DFT results

GGA-PBEsol gives Ba (space group #229) (-1.2% uniaxial strain along [111]) a resistivity times mean free path, ρλ (in the basal plane) of 22.36 10⁻¹⁶ Ω m², a resistivity times mean free path, ρλ (along c) of 22.28 10⁻¹⁶ Ω m², an energy relative to the unstrained cell of 0.662 meV/atom and a uniaxial stress, positive in tension of -0.301 GPa.

r²SCAN gives α-Ti (+3% biaxial strain in the (0001) plane, other dimensions held) a resistivity times mean free path, ρλ (in the basal plane) of 12.55 10⁻¹⁶ Ω m², a resistivity times mean free path, ρλ (along c) of 11.34 10⁻¹⁶ Ω m², an energy relative to the unstrained cell of 25.59 meV/atom and a mean in-plane stress, positive in tension of 7.375 GPa.